Calculated properties

Calculations on TeSe₂ (C2) with r2SCAN and r2SCAN+rVV10 (remark: signs depend on the cell's orientation) yield a Pockels coefficient (r52) of 1.52 pm/V and a Pockels coefficient (r41) of 0.49 pm/V.
Calculations on Ba₃HoRu₂O₉ (P6₃/mmc) with r²SCAN yield a rms displacement at 298 K (Ba, c) of 0.099 Å, a rms displacement at 298 K (Ba, perpendicular to c) of 0.087 Å, a rms displacement at 298 K (Ho, c) of 0.058 Å, a rms displacement at 298 K (Ho, perpendicular to c) of 0.061 Å, a rms displacement at 298 K (Ru, c) of 0.056 Å and a rms displacement at 298 K (Ru, perpendicular to c) of 0.058 Å.
With PBEsol+U, we obtain for Ni₃Cr₂O₈ (C222₁) a largest shear thickness coupling k2 of 0.9 %, a largest clamped film e31f of 0.46 C/m² and a largest harvesting figure of 1.6 GPa.
Calculations on AgMg₂AlS₄ (I-42m) with r²SCAN yield a largest shear thickness coupling k2 of 4.5 %, a largest clamped film e31f of 0.30 C/m² and a largest harvesting figure of 1.5 GPa.